First-principles data

## TiZrO₄ (Pmc2₁), neutral missing oxygen atom (next to 2 Ti), 24-atom supercell, referenced to the pure elements
MACE-MPA-0 (machine-learned potential) results
remark: doubtful
ΔEf: 5.9 eV

## HfLiGa (P-6m2), (11-20) surface, 6.6 Å film
PBEsol results
remark: doubtful: it includes the strain energy of another functional's geometry
E_surf: 1.6 J/m²

## PdTe₂ (001) surface (Pa-3), 6.6 Å thick film
PET-MAD-S 1.6 (machine-learned potential) results
E_surf: 0.2 J/m²

## Ni₂Pd₄Si₃ (010) surface (Amm2), 5.3 Å thick film
r2SCAN results
E_vac − EF: 4.7 eV

## 3R-MoS₂ (R3m), ultrathin sheet, 4-layer-thick film
PBE+D2 results
hole effective mass mh* harmonically averaged over directions: 0.695 m_0

## CuO (101) surface (P4₂/mmc), 5.1 Å thick film
PBE results
average DOS within approximately ±0.2 eV of the Fermi level: 0.710 states/eV per atom

## Al₁₀MoNb (P312)
PBE results
unit cell dimension a: 4.953 Å
c-axis lattice parameter: 8.980 Å

## MgC2 (I4/mmm), (001) surface, 11.3 Å film
PBE results
average nearest-neighbor distance: 1.572 Å
geometric slab thickness excluding atomic radii: 9.725 Å
min. internuclear distance: 1.259 Å

## MnPbI₄ (R-3m), chlorine-on-iodine substitution (next to 3 Mn), substituted fraction x = 1/16
r²SCAN+rVV10 results
remark: doubtful: it includes the strain energy of another functional's geometry
substitution energy: -0.5 eV

## AlSc₂InO₆ (R3)
r2SCAN results
computed energy band gap: 4.2 eV

## NiCoAs₂ (11-20) surface (P-3m1), 7.2 Å thick film
LDA results
average DOS within approximately ±0.2 eV of the Fermi level: 0.641 states/eV per atom

## hcp Fe (11-20) surface, 4.9 Å thick film
SevenNet-l3i5 (machine-learned potential) results
E_surf: 1.9 J/m²
expt.: Fe (δ, Im-3m): mean surface energy = 2.22 J/m² (high temperature, near melting point)

## Lu₂AlScLa₄O₁₂ (Cm)
SevenNet-l3i5+D3(BJ) (machine-learned potential) results
bulk modulus B: 135 GPa

## SnGeSe₄ (P-3m1), neutral missing selenium atom (next to 3 Ge), cell size N_atoms = 24
r²SCAN+D3(BJ) results
average outward displacement of the defect's nearest neighbors: 0.139 Å
maximum host-atom displacement: 0.141 Å

## In₄Ga₄As₄BiSb₃ (R3m)
PBEsol results
remark: doubtful
GH: 17.19 GPa
aggregate Young's modulus Y (VRH): 46.47 GPa
elastic tensor component C11: 74.04 GPa
elastic tensor component C12: 53.68 GPa
elastic tensor component C13: 27.98 GPa
elastic tensor component C33: 101.1 GPa

## In₄K (100) surface (I4/mmm), 7.4 Å thick film
LDA results
E_vac − EF: 3.7 eV

## Ga₄InAl₃O₁₂ (P-3m1)
PBE results
remark: doubtful
hole effective mass mh* harmonically averaged over directions: 0.969 m_0

## SnZr₂Sr₂BaO₉ (Cmmm)
B3LYP results
remark: doubtful: it includes the strain energy of another functional's geometry
E_mix (ref. Ba₃Zr₂SnO₉ and Sr₃Zr₂SnO₉, both Cmmm): 1.749 meV atom⁻¹

## InCdSc₆ (P-6m2)
AM05 results
remark: doubtful
average DOS within approximately ±0.4 eV of the Fermi level: 1.340 states/eV per atom

## Bi2Te3 (R-3m), sheet, 1 layer
LDA results
computed direct gap Eg,dir: 1.223 eV
expt.: bulk Bi2Te3 (R-3m): smallest direct gap = 0.18 eV

## RhAsI (P3m1)
MACE-MPA-0 (machine-learned potential) results
remark: doubtful: it includes the strain energy of another functional's geometry
formation enthalpy: -0.2 eV/atom

## PdCo₂ (11-20) surface (P-3m1), 3.8 Å thick film
PBEsol results
average DOS within approximately ±0.2 eV of the Fermi level: 1.133 states/eV per atom
near-EF spin polarization: -68.90 %
maximum spin magnetic moment on a single atom: 1.928 μ_B

## Sn (P63/mmc)
MS2 results
average DOS within approximately ±0.4 eV of the Fermi level: 0.079 states/eV per atom

## Ag₃AsS₃ (R3c), neutral arsenic self-interstitial, 28-atom supercell, referenced to the pure elements
PBEsol results
ΔEf: 0.9 eV